First-principles data

- PbSn2SSe2 in P-3m1, -2.4% (11-20) biaxial strain: DFT-PBEsol strain normal to the (11-20) plane 1.893 %
- wurtzite AlSb, +1% (11-20) biaxial strain: DFT-PBE strain normal to the (11-20) plane -0.579 %
- GeSi2N4 in R3m, +2.4% (11-20) biaxial strain: DFT (LDA) strain normal to the (11-20) plane -0.777 %
- GeBiSb3Te7 in P3m1, -1.5% (11-20) biaxial strain: rev-vdW-DF2 strain normal to the (11-20) plane 0.868 %
- Ru-Pt compound RuPt in P-6m2, -3% (11-20) biaxial strain: DFT (r2SCAN) strain normal to the (11-20) plane 4.284 %
- InGa4AsSb4 in R3m, +0.5% (11-20) biaxial strain: DFT-PBE strain normal to the (11-20) plane -0.296 %
- 2H-SiC, -1% (11-20) biaxial strain: DFT-PBEsol strain normal to the (11-20) plane 0.368 %
- InGa3P4 in R3m, +2.4% biaxial strain in the (11-20) plane: DFT-PBEsol strain normal to the (11-20) plane -1.263 %